formula	space group	case	method	remark	result
(101) surface of α-cristobalite SiO2 with 4.9 Q³ silanols/nm²	-	band of the rock of CH3 bonded to N (the 2nd highest in wavenumber of 3 such; 3 modes per cell) at the reacting site after the step Mg-O-H* + Hf(NMe2)4 → Mg-O-Hf(NMe2)3* + HNMe2 (earlier: MgCp2 binds at O-H and loses Cp as CpH, then H2O replaces the grafted group's Cp with OH, releasing CpH), 1.6 nm² surface cell	r²SCAN+rVV10	such values missed their lab check in r2SCAN+rVV10; the product may have lower forms	ω_harm (lowest mode of the band) 1150 1/cm; highest harmonic frequency in the band 1165 1/cm
Ge4SeS3	P-1	W on Ge's site, an ordered alloy, on the 2i site with 3 S neighbours at a mean 2.44 Å	hybrid DFT (HSE06)	-	emission bandwidth at 300 K for electron capture by a center of charge +1 0.28 eV
gaseous LaCl2(NHMe)	-	name: dichloro(methylamido)lanthanum	G0W0@ωB97X-D3(BJ)//ωB97X-D3(BJ)	not checked against measurements	negative of the energy of occupied level 7 relative to vacuum, counted from the highest, degenerate levels grouped 11.8 eV; negative of the energy of occupied level 8 relative to vacuum, counted from the highest, degenerate levels grouped 14.3 eV; negative of the energy of occupied level 9 relative to vacuum, counted from the highest, degenerate levels grouped 15.1 eV; negative of the energy of occupied level 10 relative to vacuum, counted from the highest, degenerate levels grouped 16.0 eV; negative of the energy of occupied level 11 relative to vacuum, counted from the highest, degenerate levels grouped 21.5 eV; negative of the energy of occupied level 12 relative to vacuum, counted from the highest, degenerate levels grouped 22.9 eV
amorphous Ga-Zn oxide (Ga:Zn = 5:1)	-	O atom (bonded to 2 Ga and 1 Zn; to 2 Ga and 2 Zn without the defect; 3.10 Å from the defect) at an O vacancy (charge +2; the missing O was bonded to 2 Ga and 1 Zn; nearest metals Ga at 2.0 Å, Ga at 2.1 Å, Zn at 2.5 Å, Ga at 3.6 Å and Zn at 3.7 Å)	LAK on r²SCAN geometries	such values missed their lab check; a learned potential made the glass	electric quadrupole coupling constant C_Q of the O-17 nucleus 4.10 MHz
surface of amorphous HfO2, initially bare, with 0.8 HF per nm² added	-	recoil ejection of HfF from the surface, simulated at 0 K in a 1.19 nm² cell, one trajectory: HfF (5 Hf-O bonds to the surface, Hf 2.00 Å below the highest atom) kicked as a whole along the outward normal with 27.29 eV, the departing fragment being the kicked atoms plus any ligands held on them, less any that have broken away	r²SCAN molecular dynamics	a learned potential made the glass	out-of-plane kinetic energy of the departing fragment at 10.3 fs 25.82 eV; out-of-plane kinetic energy of the departing fragment at 20.8 fs 22.59 eV; out-of-plane kinetic energy of the departing fragment at 31.3 fs 18.93 eV; out-of-plane kinetic energy of the departing fragment at 44.8 fs 14.48 eV; out-of-plane kinetic energy of the departing fragment at 58.3 fs 11.46 eV; out-of-plane kinetic energy of the departing fragment at 73.3 fs 9.08 eV
W	No. 223	Sn_W, most favorable crystallographically distinct site	PBEsol on r²SCAN geometries	not checked against measurements	solution energy of Sn relative to bulk Sn 1.51 eV
amorphous indium-gallium oxide (1:2 In:Ga)	-	In atom (bonded to 7 O; 3.72 Å from the defect) at interstitial H (charge +1; as a hydroxyl; nearest metals In at 2.5 Å, In at 2.5 Å, In at 2.7 Å, Ga at 2.7 Å and Ga at 2.7 Å)	HSE06 on r²SCAN geometries	such values missed their lab check, which had only other elements; a learned potential made the glass	C_Q(¹¹⁵In) -119 MHz
theta-Al2O3	-	(Hf_Al–Mg_Al) defect complex, charge +1, spin 1/2, on the Al site with 6 O at a mean 1.93 Å and the Al site with 6 O at a mean 1.93 Å, about C1 symmetry, nucleus: Al with 6 O at 1.87 to 1.96 Å, 1.96 Å from the atom with the most spin	hybrid DFT (HSE06)	HSE06, which gave the structure, may spread the hole too far; the isotropic part lacks core polarization	principal ²⁷Al hyperfine coupling of smallest magnitude -13.6 MHz; ²⁷Al principal hyperfine constant Aii (middle in magnitude) -16.7 MHz; aluminum-27 A-tensor principal value with the largest magnitude -16.7 MHz
Hf at the Σ17 (530)[001] symmetrical tilt grain boundary in body-centred cubic Mo	-	area per solute atom of 0.87 nm²	DFT (PBEsol)	only its sign in r2SCAN was checked against measurements	Rice-Wang strengthening energy per solute atom (positive = strengthening, negative = embrittling), solute left at its as-cleaved site -0.08 eV
wurtzite GaN	P63mc	In on Ga's site next to Li on Ga's site, charge 0, spin 1, about C1 symmetry	DD-PBE0 on HSE06 geometries	-	total spin population on the Ga atoms -0.04 electrons; total spin population on the In atoms 0.00 electrons; total spin population on the Li atoms 0.05 electrons; total spin population on the N atoms 1.98 electrons
otherwise clean AlN(10-10) surface	-	reaction Al(CH3)2* → AlCH3* + CH3* (decomposition of an adsorbed fragment; the group's CH3 moves to a surface Al atom that is three or more bonds from its site, and its Al atom bonds to a surface N atom that is two bonds from its site) at two bonded surface atoms (Al-H and N-Al(CH3)2), cell area 1.23 nm²	r²SCAN+rVV10	this method missed its lab check on barriers	reaction barrier 0.15 eV; Ea (reverse) 0.47 eV
CHCCHCHCHC adsorbed on Ni/Si-terminated NiSi(010) (axes b < a < c)	-	-	optB88-vdW//rev-vdW-DF2	the same calculation in rev-vdW-DF2 missed its lab check; the surface itself rearranges	formation energy referenced to gas-phase CH4 and H2 6.01 eV
C-type (bixbyite) In2O3(111) without adsorbates	-	Cl atom (bonded to Mo) of intact adsorbed MoO2Cl2, adsorption density 0.56 nm⁻²	r²SCAN on r²SCAN+rVV10 geometries	at best metastable, as a reacted form is lower	atoms-in-molecules (AIM) charge on Cl in the ground state -0.48 e
TaC	No. 225	free-standing (110) slab, 0.47 nm thick,, 3-layer slab	DFT (r2SCAN)	this method missed its lab check on elements' work functions; magnetic here, unlike the bulk, perhaps spuriously	work function Φ 4.37 eV
rock-salt MgO	-	(F_O–F_O) defect complex, charge +1, spin 1/2, about D2h symmetry, nucleus: Mg with 4 O at 2.02 to 2.09 Å, with the most spin, mean of 2 alike	DD-PBE0 on HSE06 geometries	this charge is never the stable one	²⁵Mg quadrupolar coupling constant CQ -4.74 MHz; N↑ − N↓ in the atom's Voronoi cell 0.157 electrons
isolated tantalum adatom on an unsupported 2H-WS2 monolayer	-	-	hybrid DFT (HSE06)	the same atoms are lower as another defect; such values missed their lab check	(0/+1) donor level above the valence band 1.10 eV; (0/+1) donor level below the conduction band 1.26 eV; vacuum-referenced (+1/0) charge transition level -5.01 eV; (−1/0) acceptor level above the valence band 2.14 eV; (−1/0) acceptor level below the conduction band 0.22 eV; vacuum-referenced (0/-1) charge transition level -3.97 eV